First-principles data

| Formula | Symmetry | Case | Functional | Remark | Result |
|---|---|---|---|---|---|
| one V atom on a perfect, vacancy-free 1H-WSe₂ ML sheet (freestanding) | - | - | RPBE on r²SCAN+rVV10 geometries | the same calculation in r2SCAN+rVV10 missed its lab check; a lower state that displaces an atom of the sheet isn't counted | binding energy (at its deepest site, against the free atom, positive if bound) 1.06 eV |
| single Au atom on a freestanding h-BN monolayer with a tetravacancy made by removing one boron atom and its three nearest neighbours | - | - | rev-vdW-DF2 on r²SCAN+rVV10 geometries | the same calculation in r2SCAN+rVV10 missed its lab check | binding energy (at its deepest site, against the free atom, positive if bound) 1.80 eV; energy relative to the free atom (at the transition state for passing through) -1.61 eV; energy relative to an adatom on the pristine sheet (at its deepest site) -1.43 eV; energy relative to an adatom on the pristine sheet (at the transition state for passing through) -1.24 eV |
| Cu | Fm-3m | Ru-C pair (Ru on Cu's site and interstitial C), 108-site supercell, 1.84 Å apart, sharing 4 host neighbours, C beside 5 Cu | RPBE on rescaled r²SCAN geometries | not checked against measurements | binding energy (positive if they attract) 1.059 eV |
| single Ni adatom on free-standing pristine monolayer 1H-WSe₂ under 2% biaxial tensile strain | - | - | r²SCAN+rVV10 | this method missed its lab check | binding energy (at its deepest site, against the free atom, positive if bound) 2.97 eV; energy relative to the free atom (at the transition state for passing through) -1.86 eV; energy relative to bulk Ni (at its deepest site) 1.88 eV; energy relative to bulk Ni (at the transition state for passing through) 2.99 eV |
| Pb single atom on divacancy-defective freestanding h-BN monolayer | - | - | r²SCAN+rVV10 | this method missed its lab check | binding energy (at its deepest site, against the free atom, positive if bound) 6.11 eV; energy relative to the free atom (at the transition state for passing through) -3.68 eV; energy relative to bulk Pb (at its deepest site) -3.00 eV; energy relative to bulk Pb (at the transition state for passing through) -0.58 eV; energy relative to an adatom on the pristine sheet (at its deepest site) -5.58 eV; energy relative to an adatom on the pristine sheet (at the transition state for passing through) -3.15 eV |
| single Ni atom on free-standing graphene with a one-ring six-atom hole | - | - | rev-vdW-DF2 on r²SCAN+rVV10 geometries | the same calculation in r2SCAN+rVV10 missed its lab check | binding energy (at its deepest site, against the free atom, positive if bound) 6.88 eV; energy relative to an adatom on the pristine sheet (at its deepest site) -5.37 eV |
| Hf adatom on suspended single-layer 1H-MoS₂ with a single Nb_Mo substitution | - | - | rev-vdW-DF2 on r²SCAN+rVV10 geometries | the same calculation in r2SCAN+rVV10 missed its lab check; a lower state that displaces an atom of the sheet isn't counted | binding energy (at its deepest site, against the free atom, positive if bound) 4.23 eV; energy relative to an adatom on the pristine sheet (at its deepest site) -1.61 eV |
| K adatom on porous free-standing graphene lacking one six-atom ring, with 6 in-plane N atoms taking the place of the rim atoms | - | - | r²SCAN+rVV10 | this method missed its lab check | binding energy (at its deepest site, against the free atom, positive if bound) 4.88 eV; energy relative to bulk K (at its deepest site) -3.96 eV; energy relative to an adatom on the pristine sheet (at its deepest site) -3.42 eV |
| Al | Fm-3m | Cu-S pair (Cu on Al's site and S off-centre on a vacant Al site), 108-site supercell, 4.34 Å apart, on lattice sites 3.99 Å apart, sharing no host neighbours, S beside 3 Al | RPBE on rescaled r²SCAN geometries | the same calculation in r2SCAN missed its lab check on indium's pairs in Cu and Ag; takes r2SCAN's k-mesh correction, which is too large for this functional; may include binding to the vacancy beside S; may not be converged with the k-mesh | binding energy (positive if they attract) 0.036 eV |
| single K adatom on free-standing monolayer h-BN containing a B monovacancy with its 3 edge atoms substituted by O | - | - | HSE06+rVV10 on r²SCAN+rVV10 geometries | the same calculation in r2SCAN+rVV10 missed its lab check | binding energy (at its deepest site, against the free atom, positive if bound) 0.45 eV; energy relative to the free atom (at the transition state for passing through) 5.96 eV; energy relative to an adatom on the pristine sheet (at its deepest site) -0.26 eV; energy relative to an adatom on the pristine sheet (at the transition state for passing through) 6.15 eV |
| one Zr atom on a perfect, vacancy-free 1H-MoSe₂ ML sheet (freestanding) | - | - | rev-vdW-DF2 on r²SCAN+rVV10 geometries | the same calculation in r2SCAN+rVV10 missed its lab check; a lower state that displaces an atom of the sheet isn't counted | binding energy (at its deepest site, against the free atom, positive if bound) 3.37 eV |
| single Au adatom on free-standing pristine monolayer 1H-WSe₂ under 2% biaxial tensile strain | - | - | r²SCAN+rVV10 | this method missed its lab check | binding energy (at its deepest site, against the free atom, positive if bound) 0.96 eV; energy relative to the free atom (at the transition state for passing through) 1.95 eV; energy relative to bulk Au (at its deepest site) 2.86 eV; energy relative to bulk Au (at the transition state for passing through) 5.76 eV |
| one Cr atom on free-standing monolayer h-BN with a four-atom hole (one N and its three neighbours) | - | - | r²SCAN+rVV10 | this method missed its lab check | binding energy (at its deepest site, against the free atom, positive if bound) 8.09 eV; energy relative to bulk Cr (at its deepest site) -4.34 eV; energy relative to an adatom on the pristine sheet (at its deepest site) -7.83 eV |
| one Ni adatom on freestanding monolayer h-BN with a single V_B, in-plane lattice expanded by 2% biaxially | - | - | RPBE on r²SCAN+rVV10 geometries | the same calculation in r2SCAN+rVV10 missed its lab check | binding energy (at its deepest site, against the free atom, positive if bound) 7.23 eV; energy relative to the free atom (at the transition state for passing through) -6.40 eV; energy relative to an adatom on the pristine sheet (at its deepest site) -6.66 eV; energy relative to an adatom on the pristine sheet (at the transition state for passing through) -5.84 eV |
| one Al atom on free-standing pristine monolayer InSe | - | - | HSE06+rVV10 on r²SCAN+rVV10 geometries | the same calculation in r2SCAN+rVV10 missed its lab check; may not be converged | binding energy (at its deepest site, against the free atom, positive if bound) 1.14 eV; energy relative to the free atom (at the transition state for passing through) -0.46 eV |
| Sn adatom on free-standing DV-graphene | - | - | HSE06+rVV10 on r²SCAN+rVV10 geometries | the same calculation in r2SCAN+rVV10 missed its lab check | binding energy (at its deepest site, against the free atom, positive if bound) 4.25 eV; energy relative to an adatom on the pristine sheet (at its deepest site) -3.79 eV |
| single Bi adatom on free-standing monolayer h-BN containing a B monovacancy with its 3 edge atoms substituted by O | - | - | RPBE on r²SCAN+rVV10 geometries | the same calculation in r2SCAN+rVV10 missed its lab check | binding energy (at its deepest site, against the free atom, positive if bound) -0.12 eV; energy relative to the free atom (at the transition state for passing through) 5.89 eV; energy relative to an adatom on the pristine sheet (at its deepest site) 0.00 eV; energy relative to an adatom on the pristine sheet (at the transition state for passing through) 5.78 eV |
| one Co atom on suspended single-layer 1T-PtS₂ with a closest-spaced pair of V_S, one per face | - | - | rev-vdW-DF2 on r²SCAN+rVV10 geometries | the same calculation in r2SCAN+rVV10 missed its lab check; the empty opening is metastable; a lower state that displaces an atom of the sheet isn't counted | binding energy (at its deepest site, against the free atom, positive if bound) 4.07 eV; energy relative to an adatom on the pristine sheet (at its deepest site) -1.70 eV |
| one Bi atom on free-standing monolayer 1H-MoSe2 with two Se vacancies, one in each face and as close as they can be | - | - | rev-vdW-DF2 on r²SCAN+rVV10 geometries | the same calculation in r2SCAN+rVV10 missed its lab check | binding energy (at its deepest site, against the free atom, positive if bound) 2.77 eV; energy relative to the free atom (at the transition state for passing through) -0.23 eV; energy relative to an adatom on the pristine sheet (at its deepest site) -2.38 eV; energy relative to an adatom on the pristine sheet (at the transition state for passing through) 0.17 eV |
| one Ni atom on free-standing monolayer 1H-WS2 with a vacancy of one W and all its six S neighbours | - | - | rev-vdW-DF2 on r²SCAN+rVV10 geometries | the same calculation in r2SCAN+rVV10 missed its lab check; the empty opening is metastable | binding energy (at its deepest site, against the free atom, positive if bound) 5.99 eV; energy relative to an adatom on the pristine sheet (at its deepest site) -2.82 eV |
| Cs adatom on porous free-standing graphene lacking one six-atom ring, with 6 in-plane O atoms taking the place of the rim atoms | - | - | RPBE on r²SCAN+rVV10 geometries | the same calculation in r2SCAN+rVV10 missed its lab check | binding energy (at its deepest site, against the free atom, positive if bound) 1.50 eV; energy relative to the free atom (at the transition state for passing through) -0.94 eV; energy relative to an adatom on the pristine sheet (at its deepest site) -0.40 eV; energy relative to an adatom on the pristine sheet (at the transition state for passing through) 0.15 eV |
| Ru on free-standing pristine graphene under +6% biaxial strain (tensile) | - | - | HSE06+rVV10 on r²SCAN+rVV10 geometries | the same calculation in r2SCAN+rVV10 missed its lab check | binding energy (at its deepest site, against the free atom, positive if bound) 2.13 eV; energy relative to the free atom (at the transition state for passing through) 1.25 eV |
| one Cr atom on free-standing monolayer 1T-SnS2 with one S vacancy in the upper face | - | - | HSE06+rVV10 on r²SCAN+rVV10 geometries | the same calculation in r2SCAN+rVV10 missed its lab check; a lower state that displaces an atom of the sheet isn't counted | binding energy (at its deepest site, against the free atom, positive if bound) 3.61 eV; energy relative to an adatom on the pristine sheet (at its deepest site) -0.81 eV |
| single Cu adatom on suspended graphene with one C vacancy, biaxially stretched by 4% | - | - | rev-vdW-DF2 on r²SCAN+rVV10 geometries | the same calculation in r2SCAN+rVV10 missed its lab check | binding energy (at its deepest site, against the free atom, positive if bound) 4.67 eV; energy relative to the free atom (at the transition state for passing through) -4.09 eV; energy relative to an adatom on the pristine sheet (at its deepest site) -4.14 eV; energy relative to an adatom on the pristine sheet (at the transition state for passing through) -3.57 eV |